{"compound": "hafnium titanium nitride (HfTiN2)", "space_group": "P1, #1", "method": "r2SCAN", "D(E) averaged from about 0.4 eV below to about 0.4 eV above EF [states/eV per atom]": 0.370}
{"compound": "zirconium titanium nitride (ZrTiN2)", "space_group": "R-3m, #166", "system": "V_{N}⁰ defect (next to 3 Ti and 3 Zr), periodic cell with 32 atoms", "method": "optB88-vdW", "D(E) averaged from about 0.4 eV below to about 0.4 eV above EF [states/eV per atom]": 0.373}
{"compound": "hafnium titanium silicide (HfTiSi2)", "space_group": "Cm, #8", "system": "Ge_{Si} defect (site 5 of 6), with 12.5% germanium", "method": "PBEsol", "D(E) averaged from about 0.4 eV below to about 0.4 eV above EF [states/eV per atom]": 0.350}
{"compound": "intermetallic Ta7Nb", "space_group": "Im-3m, #229", "system": "Sc_{Ta} defect (next to 8 Ta), 1 in every 28 substituted", "method": "r2SCAN", "D(E) averaged from about 0.4 eV below to about 0.4 eV above EF [states/eV per atom]": 1.259}
{"compound": "zirconium niobium molybdenum carbide (ZrNb2Mo3C6)", "space_group": "P2/m, #10", "method": "PBEsol", "D(E) averaged from about 0.4 eV below to about 0.4 eV above EF [states/eV per atom]": 0.427}
{"compound": "HfZrCN", "space_group": "R3m, #160", "system": "Ti_{Hf} defect, 1 in every 7 substituted", "method": "r²SCAN+SOC", "D(E) averaged from about 0.4 eV below to about 0.4 eV above EF [states/eV per atom]": 0.240}
{"compound": "ScHf3ZrAlN2", "space_group": "P3m1, #156", "method": "PBE", "D(E) averaged from about 0.4 eV below to about 0.4 eV above EF [states/eV per atom]": 0.627}
{"compound": "WMoGeSi3", "space_group": "P4mm, #99", "system": "Ge_{Mo}⁰ defect, periodic cell with 24 atoms", "method": "PBE", "D(E) averaged from about 0.4 eV below to about 0.4 eV above EF [states/eV per atom]": 0.301}